Computed values

Calculations on MgYCu2 (space group P4/mmm, No. 123) (using the MgScCu2 cell parameters) with HSE03 yield a calculated band gap of 0.00 eV.